1. monoclinic HfO2 (P21/c), H on O's site, threefold O site, charge +1, no free-carrier scattering, 1e20 defects/cm³, 300 K, relaxation-time approximation: HSE06 (partly with r2SCAN force constants) + T-matrix and Boltzmann transport (remark: the same calculation in r2SCAN missed its lab check on dopants that give free carriers; the defect's scattering is probably a little low; the host's anharmonic force constants fit less well than usual) phonon frequency (below which 50% of the heat is carried) 2.2 THz, phonon mean free path (below which 50% of the heat is carried) 40 nm